compound & space group & case & lab value & method & remark & result \\
\hline
In$_2$ZnS$_4$ & - & nanosheet & - & hybrid DFT (HSE06) & doubtful & E$_{vac}$ − E$_{CBM}$ 3.95 eV \\
monoclinic CoRh$_2$Ir$_8$ & C2/m & (001) face, film thickness 11.6 Å & - & PBEsol+DMFT & - & calculated bandgap energy 0.00 eV \\
β-Hf & - & - & Hf (phase not stated): band gap 0 eV (a metal, no gap) & MS2 & - & calculated bandgap energy 0.00 eV \\
monoclinic Ga$_7$Fe$_5$Sc & Cm & neutral iron monovacancy (VFe) (next to 3 Fe and 7 Ga), 26-site supercell & - & HISS & - & density of states N(E) averaged over approximately E$_F$ ± 0.4 eV 0.247 states/eV per atom; spin polarisation in the vicinity of the Fermi level -14.54 %; total magnetic moment per cell 23.71 Bohr magnetons; largest local magnetic moment (spin contribution) 3.060 Bohr magnetons \\
orthorhombic Bi$_2$LaSb$_2$ & Cmcm & (110) face, film thickness 8.8 Å & - & DFT (r2SCAN) & - & density of states N(E) averaged over approximately E$_F$ ± 0.2 eV 0.569 states/eV per atom \\
monoclinic In$_5$CuPd$_6$ & C2/m & neutral copper-on-indium antisite defect (CuIn) (site 3 of 3), vs. pure elements, 24 atoms/cell & - & BEEF-vdW & doubtful: it includes the strain energy of another functional's geometry & formation energy 0.04 eV \\
ScTaGa & P4/nmm & Si substituting for Ga, 1 in 8 & - & MS1 & - & density of states N(E) averaged over approximately E$_F$ ± 0.4 eV 0.642 states/eV per atom \\
tetragonal Cu$_4$Y & I4/mmm & (001) face, film thickness 6.7 Å & - & DFT-LDA & doubtful: it includes the strain energy of another functional's geometry & E$_{surf}$ 1.41 J/m^2 \\